Computed values

rev-vdW-DF2//r2SCAN+rVV10 run on amorphous HfO2 with 6.7 OH per nm², reaction O-H* + Hf(NO3)4 → O-Hf(NO3)3* + HNO3 at a full inhibitor layer of bis(dimethylamino)dimethylsilane (bound by SiMe2(NMe2)2 + H* → SiC4H12N* + C2H7N; 1.7 per nm²), 1.19 nm² cell (remark: not checked against measurements; an unconfirmed saddle; one patch of a glass that a learned potential made) finished: saddle-point energy relative to the isolated reactants = -0.57 eV, ΔE_TS = E_TS(with inhibitor) − E_TS(without inhibitor), best site on each surface = 0.57 eV
optB88-vdW//r2SCAN+rVV10 run on bare W(110), reaction Hf(NMe2)4 → Hf(NMe2)3* + NMe2* (Hf(NMe2)4 = tetrakis(dimethylamido)hafnium) at a full inhibitor layer of butanethiol (bound by BuSH → C4H9S* + ½ H2; 6.1 per nm²), 1.48 nm² cell (remark: not checked against measurements; from a constrained structure, not a true saddle) finished: saddle-point energy relative to the isolated reactants = 8.27 eV, activation barrier from the adsorbed state = 8.94 eV, ΔE_TS = E_TS(with inhibitor) − E_TS(without inhibitor), best site on each surface = 11.23 eV
r2SCAN+rVV10 run on clean Ru(0001) surface, reaction Si(OH)(OtBu)3 → C12H27O4Si* + H* (by O-H scission; Si(OH)(OtBu)3 = tris(tert-butoxy)(hydroxy)silane) at a full inhibitor layer of (dimethylamino)trimethylsilane (bound by SiMe3(NMe2) → SiC5H14N* + ½ H2; 1.9 per nm²), less one molecule per cell,, simulation cell cross-section 1.57 nm² (remark: not checked against measurements; an unconfirmed saddle) finished: saddle-point energy relative to the isolated reactants = -0.85 eV, activation barrier from the adsorbed state = 0.31 eV, ΔE_TS = E_TS(with inhibitor) − E_TS(without inhibitor), best site on each surface = 0.47 eV
optB88-vdW//r2SCAN+rVV10 run on amorphous SiO2 with 4.1×10¹⁴ OH/cm², reaction O-[C10H23Si]* + MoO2Cl2 → O-MoOCl2(O[C10H23Si])* at a full inhibitor layer of (dimethylamino)dimethyl(octyl)silane (bound by SiMe2(nOct)(NMe2) + H* → SiC10H23* + C2H7N; 2.8 per nm²), simulation cell cross-section 1.45 nm² (remark: not checked against measurements; an unconfirmed saddle; one patch of a glass that a learned potential made; the slab has a lower form) finished: saddle-point energy relative to the isolated reactants = 1.25 eV, activation barrier from the adsorbed state = 2.09 eV
r2SCAN+rVV10 run on bare TiN(100) slab, reaction [C6H5S]* + Mo(CO)6 → [C6H5S]Mo(CO)5* + CO at a full inhibitor layer of benzenethiol (bound by PhSH → C6H5S* + ½ H2; 2.8 per nm²), less one molecule per cell,, simulation cell cross-section 1.78 nm² (remark: not checked against measurements) finished: saddle-point energy relative to the isolated reactants = 0.32 eV, ΔE_rxn (separated reactants → adsorbed products) = -0.03 eV, reaction energy between isolated reactants and isolated products = -0.11 eV
optB88-vdW//r2SCAN+rVV10 run on bare Cu(111), reaction [C6H6N]* + CoCp(CO)2 → C5H5* + [C6H6N]Co(CO)2 (CoCp(CO)2 = dicarbonyl(cyclopentadienyl)cobalt) at a full inhibitor layer of aniline (bound by aniline → C6H6N* + ½ H2; 5.4 per nm²), less one molecule per cell,, 1.48 nm² cell (remark: not checked against measurements; a higher saddle may lie on the way; a lower path may exist; an inhibitor lifts off the surface, over an unknown barrier; from a constrained structure, not a true saddle) finished: saddle-point energy relative to the isolated reactants = 2.15 eV, activation barrier from the adsorbed state = 2.74 eV